ωB97M-V without VV10//ωB97X-D3(BJ) gives gaseous NbF (name: niobium monofluoride) a permanent dipole moment of 2.87 D.
r2SCAN meta-GGA gives an O atom (bonded to 3 In and 1 Zn; to 3 In without the defect; 3.76 Å from the defect) at an O vacancy (charge +2; the missing O was bonded to 2 In and 1 Ga; nearest metals In at 2.3 Å, Ga at 2.4 Å, In at 2.4 Å, In at 2.7 Å and Ga at 3.5 Å) in amorphous InGaZnO_x (In/Ga/Zn molar ratio 2/1/1) (remark: not checked against measurements; a learned potential made the glass; includes a lasting rearrangement of the glass; without the cell's charged background, about 0.2 eV higher per unit of positive charge; with the core hole its sign may differ) an initial-state contribution to the O 1s binding energy shift from the average over O atoms in the defect-free film of 0.01 eV and a ΔEB(O 1s, initial state) with respect to the same site in the defect-free cell of 0.11 eV.
harmonic transition-state theory on RPBE//rev-vdW-DF2 gives RuCl(CO)3(a) + AlH3Cl(a) → RuHCl(CO)3(a) + AlH2Cl(a) on a Ru(0001) surface (remark: only an estimate, as no saddle converged) a lg(kf/s⁻¹) at 200 °C, site-normalised, unit coverages of 3.0, a lg(kf/s⁻¹) at 300 °C, site-normalised, unit coverages of 4.9 and a lg(kf/s⁻¹) at 400 °C, site-normalised, unit coverages of 6.1.
RPBE gives an adsorbed manganese cluster of 6 atoms on clean distorted cubic TaN(100) (unreacted with the surface) (remark: the same calculation in r2SCAN+rVV10 missed its lab check; a larger cell may hold a lower, longer shape; rests on an intact structure that is metastable against reacting with the surface; a soft, vacancy-free slab, unlike the real crystal) an energy of the heaped or upright form less the flat-lying form of -0.33 eV.